Computed values

Within r2SCAN+rVV10, a free-standing (111) film of 5 cation layers cut from polar orthorhombic (Pca21) ZrO2 (polar axis c, with 1 HCl taken up on each face per 46 Å² cell) (remark: not checked against measurements; it may have no barrier to the lower form; only metastable) is found to have an average cation Bader charge in cation layer 1 (counted from the positive polar surface) of 2.64 e, an average cation Bader charge in cation layer 2 (counted from the positive polar surface) of 2.68 e, an average cation Bader charge in cation layer 3 (counted from the positive polar surface) of 2.68 e, an average cation Bader charge in cation layer 4 (counted from the positive polar surface) of 2.68 e and an average cation Bader charge in cation layer 5 (counted from the positive polar surface) of 2.66 e.
a Pca2_1 HfO2 (001) slab in vacuum (6 cation layers) (bulk polarization along c, 1×2 supercell, OH⁻ on the positive termination and H⁺ on the negative one, each at a coverage of 3 per 52 Å² cell) was studied in r2SCAN+rVV10 (remark: not checked against measurements), where its average cation Bader charge in cation layer 1 (counted from the positive polar surface) equals 2.63 e, its average cation Bader charge in cation layer 2 (counted from the positive polar surface) equals 2.66 e, its average cation Bader charge in cation layer 3 (counted from the positive polar surface) equals 2.66 e, its average cation Bader charge in cation layer 4 (counted from the positive polar surface) equals 2.66 e, its average cation Bader charge in cation layer 5 (counted from the positive polar surface) equals 2.65 e and its average cation Bader charge in cation layer 6 (counted from the positive polar surface) equals 2.63 e.